In4SnSe2S6 (space group Cm) by r2SCAN+rVV10 => cell volume per atom 24.2 Å^3/atom
tetragonal Pb15TcO16 (space group I4mm) by r²SCAN => heat of formation -1.20 eV atom⁻¹
rhombohedral LaAlF6 (space group R-3m) by HSEsol => magnetic moment 0.00 μB per atom
Hf4Pb2C3 (space group P-6m2) by r²SCAN => cell volume per atom 17.0 Å^3/atom
tetragonal LaTmO2Te (space group I4mm) by r²SCAN => bulk modulus B 81 GPa
orthorhombic Ag2ZnO4 (space group Fddd) by r²SCAN => cell volume per atom 13.2 Å^3/atom
trigonal Fe2Pt3Al (space group P-3m1) by r²SCAN => maximum local moment m_max 3.30 μB, μ0M 0.00 T, absolute spin polarisation at the Fermi level 0.00 %, energy change from FM to the most stable non-FM ordering -20 meV per magnetic atom
monoclinic YAl3O6 (space group C2/c) by HSE => calculated E_gap 6.25 eV
YGe3 (space group Cmcm), (021) surface by LDA => specific surface energy 1.09 J/m²
orthorhombic NaAuIn3Pb (space group Cmcm), compare: mixture by RPBE => volume calculated with the RPBE functional 28.00 Å^3/atom, ΔEf (RPBE) -0.178 eV atom⁻¹
hexagonal Zr2Mo3C5 (space group P-6m2), (10-11) surface plane by LDA => specific surface energy 3.16 J/m²
cubic In4As3P (space group P-43m), (1 0 0) surface plane by r²SCAN => ΔE_ads of undissociated CH4 at the r²SCAN level -0.12 eV
orthorhombic PoO(TeO3) (space group Ima2) by a search for surface states (r2SCAN+rVV10) (remark: may differ on a face or cut of like energy) => calculated extension of empty surface states into the gap from the conduction band edge 0.14 eV, calculated band gap narrowing due to occupied surface states 0.28 eV, calculated energy range of the band gap covered by surface states 0.42 eV
trigonal Sr11Ta3O18 (space group P-3) by r²SCAN => bulk modulus B 97 GPa
orthorhombic MgGa2S4 (space group Pnma) by HSE => calculated E_gap 2.93 eV
Cu2ZnSiSe2S2 (space group C2) by r²SCAN => bulk modulus B 80 GPa
tetragonal Zr3Ru12AlC4 (space group P4/mmm), (1 0 0) surface plane by r²SCAN (remark: on the ZrRu2Al side of (100), next to Ru and Zr) => r2SCAN activation energy for dissociation of adsorbed N2 1.92 eV, r2SCAN transition-state energy for N2 dissociation -0.23 eV, r²SCAN co-adsorption energy of adjacent N2 fragments -0.76 eV
tetragonal Na26Li2Mg24RhBi25 (space group P4) by r2SCAN+rVV10 => mass density 4.96 g cm⁻³, energy above the lowest-energy combination of other phases 36 meV/atom, atomisation energy per atom 2.36 eV atom⁻¹
olivine-type Ca2SiSe4 by DD-RSH-CAM with spin-orbit coupling => calculated lowest direct band-to-band transition energy minus band gap in DD-RSH-CAM 0.00 eV
orthorhombic Hf4AsN4Te (space group Pmmm), (0 0 1) surface plane by r²SCAN => specific surface energy 0.63 J/m²
orthorhombic Hf2ZrSi2Se (space group Pmmn) by LDA => mass density 9.36 g cm⁻³, energy above the lowest-energy combination of other phases 47 meV/atom, D(EF) 0.35 per eV per atom
Li2NH (space group Pnma), (201) surface by r²SCAN => specific surface energy 0.53 J/m²
rhombohedral Li7Ta7WO24 (space group R3) by r²SCAN => G-modulus 88 GPa, elastic modulus (E) 213 GPa
rhombohedral KAgV2F12 (space group R-3) by HSE => calculated E_gap 3.16 eV